Simulation summary

## Ca2BiSbO6 (space group R-3)
r2SCAN results
remark: without LO-TO splitting
top zone-centre optical mode: 677 cm⁻¹

## La2Cu2O5 (space group C2/m)
r2SCAN results
remark: without LO-TO splitting
top zone-centre optical mode: 612 cm⁻¹

## MnTaVO6 (space group P-31c)
r²SCAN+U results
remark: has imaginary modes; without LO-TO splitting
top zone-centre optical mode: 747 cm⁻¹

## Ni3PdSi4 (space group P21/m), 600 K
r2SCAN results
remark: metallic, and in good metals electrons carry most of the heat; by r2SCAN, their part is 52 W/(m K) at 300 K; the lattice part leaves out scattering by electrons, so may be too high
phonon thermal conductivity (κ_ph): 3.1 W m⁻¹ K⁻¹
lattice thermal conductivity κ_pure of isotopically pure material: 3.1 W m⁻¹ K⁻¹
lattice contribution to the thermal conductivity with 100 nm grains: 2.4 W m⁻¹ K⁻¹
lattice contribution to the thermal diffusivity: 0.97 mm²/s
volumetric heat capacity at constant volume: 3.17 MJ/(m³ K)
heat-capacity-weighted anharmonic linewidth (% of frequency): 3.1

## SrTa4O11 (space group P6322)
r2SCAN results
ordinary index of refraction n_o (E ⊥ c): 2.164
refractive index n_c (E ∥ c): 2.226

## MoAl3 (space group C2/m)
HSE06 + SOC results
σ/τ in the direction of maximum conductivity at zero doping and T = 300 K: 0.41 ×10¹⁸ per Ω m s
σ/τ in the direction of maximum conductivity at zero doping and T = 600 K: 2.6 ×10¹⁸ per Ω m s
σ/τ in the direction of maximum conductivity at zero doping and T = 900 K: 5.9 ×10¹⁸ per Ω m s
relaxation-time-normalized conductivity at room temperature (undoped, second-highest principal value): 0.33 ×10¹⁸ per Ω m s
relaxation-time-normalized conductivity at 600 K (undoped, second-highest principal value): 2.2 ×10¹⁸ per Ω m s
relaxation-time-normalized conductivity at 900 K (undoped, second-highest principal value): 5.0 ×10¹⁸ per Ω m s

## SrSi(BO3)2 (space group R-3), 300 K
r2SCAN results
median v_g (heat carriers, highest-κ direction): 3.2 km s⁻¹
median lifetime of phonons carrying heat along the best-conducting direction: 6.0 ps

## Mg3FeSi2O8 (space group Pmc21)
r²SCAN+U results
Mg RMS displacement per axis at 298 K: 0.074 Å
Fe RMS displacement per axis at 298 K: 0.070 Å
Si RMS displacement per axis at 298 K: 0.061 Å
O RMS displacement per axis at 298 K: 0.073 Å

## Ba5P4 (space group Cmce)
r²SCAN+rVV10 results
pressure coefficient of the highest-frequency mode: 5.7 cm-1/GPa
mode Grüneisen parameter of the highest-frequency phonon: 0.60
minimum Grüneisen coefficient of vibrational modes with wavenumbers of at least 50 cm-1: -0.1
volumetric elastic modulus: 39 GPa

## Ti5Si3C (space group P63/mcm)
r2SCAN results
ρ (I ∥ a) at room temperature: 89 μΩ cm
resistivity parallel to c at room temperature: 37 μΩ cm

## Rb5AgBi2 (space group P63/mmc)
r²SCAN+rVV10 results
volume per atom: 45.8 Å³ per atom

## YWO4 (space group Cmmm)
r²SCAN+U and HSE06 results
ε(0): 45.1

## ScInS3 (space group P21/m)
r²SCAN and r²SCAN+rVV10 results
ε_∞: 5.96
ionic dielectric constant: 9.21
RI: 2.44
birefringence magnitude: 0.180
normal-incidence reflectance below the band gap: 0.175
α_e: 18.2 Å³ per formula unit

## CaMoSbO6 (space group C2/c), at 600 K
r²SCAN+U results
median phonon MFP for thermal transport: 7.7 nm
thermal-conductivity-weighted median phonon group velocity: 2.8 km s⁻¹
median lifetime of the phonons responsible for heat conduction: 2.5 ps

## HfH2S (space group R3m), 300 K
r2SCAN results
frequency at which the normalised accumulated lattice thermal conductivity reaches 50%: 84 cm⁻¹
frequency at which the normalised accumulated lattice thermal conductivity reaches 90%: 140 cm⁻¹

## Mg2HgTe3 (space group Cc)
r²SCAN+rVV10 results
phonon cutoff frequency: 280 cm⁻¹
highest LO phonon frequency at Γ: 280 cm⁻¹
phonon band centre: 135 cm⁻¹
Debye temperature θ_D from the average phonon frequency: 259 K
maximum phonon gap width Δω_max: 103 cm⁻¹
zero-point vibrational energy (ZPVE): 25.1 meV/atom

## Ag3Mg2SbO6 (space group P3112)
r2SCAN results
remark: signs depend on the cell's orientation
e14: 0.00 C/m²
e22: 0.00 C/m²

## CaNbSi2O7 (space group C2)
r²SCAN and HSE06 results
ε_∞: 3.26
ionic dielectric constant: 7.41
RI: 1.81
birefringence magnitude: 0.031
normal-incidence reflectance below the band gap: 0.082
α_e: 13.7 Å³ per formula unit

## CuAl (space group C2/m)
r2SCAN results
electron-phonon coupling strength: 0.24
Σλ_ν/λ for the three lowest phonon branches (ν = 1–3): 45 %
superconducting T_c: 0.00 K
anisotropic T_c: 0.00 K
renormalized Sommerfeld coefficient γ_0(1 + λ_ep): 1.4 mJ/(K² mol of formula units)
density of states at the Fermi level for both spins: 0.23 per eV per atom

## NiMnTeS (space group R3m), 300 K
r²SCAN+rVV10 results
frequency at which the normalised accumulated lattice thermal conductivity reaches 50%: 35 cm⁻¹
frequency at which the normalised accumulated lattice thermal conductivity reaches 90%: 84 cm⁻¹

## La2(HPO3)3·2H2O (space group P-1)
r2SCAN results
vib. free energy (50 K): 144 meV/atom
vib. free energy (100 K): 143 meV/atom
vib. free energy (200 K): 134 meV/atom
vib. free energy (298 K): 120 meV/atom
vib. free energy (600 K): 49 meV/atom
vib. free energy (1000 K): -91 meV/atom

## PtAg3 (space group Pm-3m)
PBEsol + SOC results
T_c (μ* = 0.10): 0.00 K
T_c (μ* = 0.16): 0.00 K

## KCuF3 (space group P4/mbm), at 300 K
r2SCAN results
third- to second-order force ratio F_3/F_2 in percent at classical thermal displacements: 25
percent 4-phonon contribution to τ⁻¹ of heat-carrying phonons: 23
coherences' conductivity κ_C as a percentage of total lattice thermal conductivity: 18

## YScGe2O7 (space group C2), n-type carriers
r²SCAN + SOC results
900 K Seebeck coefficient when doped to 1e+18 carriers per cubic centimeter: -547 μV K⁻¹
900 K Seebeck coefficient when doped to 1e+19 carriers per cubic centimeter: -350 μV K⁻¹
900 K Seebeck coefficient when doped to 1e+20 carriers per cubic centimeter: -167 μV K⁻¹
900 K Seebeck coefficient when doped to 1e+21 carriers per cubic centimeter: -53 μV K⁻¹